Crystal, Space group, Method, Result
orthorhombic Y2Rh2Ir3B4, Fmmm, r2SCAN meta-GGA, absorptive part of the interband relative permittivity at 3 eV 14; absorptive part of the interband relative permittivity at 5 eV 8.8
Y6Ge3TeSe2, C2/m, r²SCAN+rVV10, absorptive part of the interband relative permittivity at 3 eV 8.4; absorptive part of the interband relative permittivity at 5 eV 7.6
tetragonal Ti6Al2N, I4/mmm, r2SCAN meta-GGA, absorptive part of the interband relative permittivity at 0.5 eV 80; absorptive part of the interband relative permittivity at 0.75 eV 51; absorptive part of the interband relative permittivity at 1 eV 30; absorptive part of the interband relative permittivity at 1.25 eV 26; absorptive part of the interband relative permittivity at 1.5 eV 21; absorptive part of the interband relative permittivity at 2 eV 16
monoclinic Sr2PdPt, P21/m, r2SCAN meta-GGA, absorptive part of the interband relative permittivity at 0.5 eV 33; absorptive part of the interband relative permittivity at 0.75 eV 27; absorptive part of the interband relative permittivity at 1 eV 23; absorptive part of the interband relative permittivity at 1.25 eV 22; absorptive part of the interband relative permittivity at 1.5 eV 16; absorptive part of the interband relative permittivity at 2 eV 12
In15GaSn4, P4/mmm, r2SCAN meta-GGA, absorptive part of the interband relative permittivity at 0.5 eV 131; absorptive part of the interband relative permittivity at 0.75 eV 74; absorptive part of the interband relative permittivity at 1 eV 35; absorptive part of the interband relative permittivity at 1.25 eV 28; absorptive part of the interband relative permittivity at 1.5 eV 33; absorptive part of the interband relative permittivity at 2 eV 18
tetragonal Ti2RuZn, P4/mmm, r2SCAN meta-GGA, absorptive part of the interband relative permittivity at 3 eV 19; absorptive part of the interband relative permittivity at 5 eV 13
monoclinic Mg3Zn2Ga4, C2/m, r2SCAN meta-GGA, absorptive part of the interband relative permittivity at 0.5 eV 38; absorptive part of the interband relative permittivity at 0.75 eV 49; absorptive part of the interband relative permittivity at 1 eV 41; absorptive part of the interband relative permittivity at 1.25 eV 36; absorptive part of the interband relative permittivity at 1.5 eV 31; absorptive part of the interband relative permittivity at 2 eV 46
monoclinic Ca8Mg2Zn, C2/m, r2SCAN meta-GGA, absorptive part of the interband relative permittivity at 3 eV 3.4; absorptive part of the interband relative permittivity at 5 eV 2.6
tetragonal HfCuAl5, P4/mmm, r2SCAN meta-GGA, absorptive part of the interband relative permittivity at 0.5 eV 38; absorptive part of the interband relative permittivity at 0.75 eV 35; absorptive part of the interband relative permittivity at 1 eV 37; absorptive part of the interband relative permittivity at 1.25 eV 26; absorptive part of the interband relative permittivity at 1.5 eV 22; absorptive part of the interband relative permittivity at 2 eV 21
hexagonal La2B3Br, P-6m2, r2SCAN meta-GGA, absorptive part of the interband relative permittivity at 3 eV 8.1; absorptive part of the interband relative permittivity at 5 eV 5.2
monoclinic Nb2Ga3Ge, C2/m, r2SCAN meta-GGA, absorptive part of the interband relative permittivity at 3 eV 21; absorptive part of the interband relative permittivity at 5 eV 12
NiZn2Ga, P63/mmc, r2SCAN meta-GGA, absorptive part of the interband relative permittivity at 0.5 eV 20; absorptive part of the interband relative permittivity at 0.75 eV 8.4; absorptive part of the interband relative permittivity at 1 eV 8.4; absorptive part of the interband relative permittivity at 1.25 eV 11; absorptive part of the interband relative permittivity at 1.5 eV 13; absorptive part of the interband relative permittivity at 2 eV 21
trigonal CaLaZn2Si2, P-3m1, r2SCAN meta-GGA, absorptive part of the interband relative permittivity at 3 eV 13; absorptive part of the interband relative permittivity at 5 eV 8.7
Fe2CoSi, P4mm, r2SCAN meta-GGA, absorptive part of the interband relative permittivity at 0.5 eV 29; absorptive part of the interband relative permittivity at 0.75 eV 29; absorptive part of the interband relative permittivity at 1 eV 31; absorptive part of the interband relative permittivity at 1.25 eV 38; absorptive part of the interband relative permittivity at 1.5 eV 28; absorptive part of the interband relative permittivity at 2 eV 27
orthorhombic ScRu5Ga6, Immm, r2SCAN meta-GGA, absorptive part of the interband relative permittivity at 3 eV 14; absorptive part of the interband relative permittivity at 5 eV 9.1
tetragonal AgIn2Ga9, P4/mmm, r2SCAN meta-GGA, absorptive part of the interband relative permittivity at 3 eV 6.7; absorptive part of the interband relative permittivity at 5 eV 1.9
hexagonal CaMn2Ga9, P6/mmm, r2SCAN meta-GGA, absorptive part of the interband relative permittivity at 3 eV 23; absorptive part of the interband relative permittivity at 5 eV 9.4
orthorhombic Sc3SiC, Cmcm, r2SCAN meta-GGA, absorptive part of the interband relative permittivity at 3 eV 11; absorptive part of the interband relative permittivity at 5 eV 7.8
monoclinic Mg4Cu2Zn3, C2/m, r2SCAN meta-GGA, absorptive part of the interband relative permittivity at 0.5 eV 73; absorptive part of the interband relative permittivity at 0.75 eV 47; absorptive part of the interband relative permittivity at 1 eV 36; absorptive part of the interband relative permittivity at 1.25 eV 32; absorptive part of the interband relative permittivity at 1.5 eV 28; absorptive part of the interband relative permittivity at 2 eV 22
orthorhombic Sr3Ni4Ge4, Immm, r2SCAN meta-GGA, absorptive part of the interband relative permittivity at 3 eV 6.5; absorptive part of the interband relative permittivity at 5 eV 6.2
VCrB4, Immm, r2SCAN meta-GGA, absorptive part of the interband relative permittivity at 0.5 eV 68; absorptive part of the interband relative permittivity at 0.75 eV 57; absorptive part of the interband relative permittivity at 1 eV 39; absorptive part of the interband relative permittivity at 1.25 eV 30; absorptive part of the interband relative permittivity at 1.5 eV 24; absorptive part of the interband relative permittivity at 2 eV 20
tetragonal Hf2MoGa, P4/mmm, r2SCAN meta-GGA, absorptive part of the interband relative permittivity at 0.5 eV 50; absorptive part of the interband relative permittivity at 0.75 eV 37; absorptive part of the interband relative permittivity at 1 eV 20; absorptive part of the interband relative permittivity at 1.25 eV 18; absorptive part of the interband relative permittivity at 1.5 eV 19; absorptive part of the interband relative permittivity at 2 eV 17
tetragonal EuAcS2, P4/mmm, r²SCAN+rVV10, absorptive part of the interband relative permittivity at 0.5 eV 21; absorptive part of the interband relative permittivity at 0.75 eV 15; absorptive part of the interband relative permittivity at 1 eV 9.1; absorptive part of the interband relative permittivity at 1.25 eV 5.2; absorptive part of the interband relative permittivity at 1.5 eV 2.9; absorptive part of the interband relative permittivity at 2 eV 1.4
Sr2Ni4GaGe3, P-4m2, r2SCAN meta-GGA, absorptive part of the interband relative permittivity at 0.5 eV 76; absorptive part of the interband relative permittivity at 0.75 eV 48; absorptive part of the interband relative permittivity at 1 eV 30; absorptive part of the interband relative permittivity at 1.25 eV 21; absorptive part of the interband relative permittivity at 1.5 eV 15; absorptive part of the interband relative permittivity at 2 eV 11
cubic ZrNi4In, F-43m, r2SCAN meta-GGA, absorptive part of the interband relative permittivity at 3 eV 15; absorptive part of the interband relative permittivity at 5 eV 8.8
monoclinic Ca3Hf2ZrAs6, C2/m, r2SCAN meta-GGA, absorptive part of the interband relative permittivity at 3 eV 6.4; absorptive part of the interband relative permittivity at 5 eV 11
orthorhombic Y2CuB2, Cmmm, r2SCAN meta-GGA, absorptive part of the interband relative permittivity at 0.5 eV 49; absorptive part of the interband relative permittivity at 0.75 eV 18; absorptive part of the interband relative permittivity at 1 eV 15; absorptive part of the interband relative permittivity at 1.25 eV 12; absorptive part of the interband relative permittivity at 1.5 eV 8.3; absorptive part of the interband relative permittivity at 2 eV 7.1
TaVB, Pnma, r2SCAN meta-GGA, absorptive part of the interband relative permittivity at 3 eV 15; absorptive part of the interband relative permittivity at 5 eV 12
tetragonal BaAg2Ga2, I4/mmm, r2SCAN meta-GGA, absorptive part of the interband relative permittivity at 0.5 eV 42; absorptive part of the interband relative permittivity at 0.75 eV 28; absorptive part of the interband relative permittivity at 1 eV 31; absorptive part of the interband relative permittivity at 1.25 eV 27; absorptive part of the interband relative permittivity at 1.5 eV 24; absorptive part of the interband relative permittivity at 2 eV 14
La2YP3, P-3m1, r²SCAN+rVV10, absorptive part of the interband relative permittivity at 3 eV 8.1; absorptive part of the interband relative permittivity at 5 eV 8.2
TaVNi, Amm2, r2SCAN meta-GGA, absorptive part of the interband relative permittivity at 3 eV 20; absorptive part of the interband relative permittivity at 5 eV 13
tetragonal Cu2MnInS4, I-42m, r2SCAN meta-GGA, absorptive part of the interband relative permittivity at 3 eV 4.7; absorptive part of the interband relative permittivity at 5 eV 5.2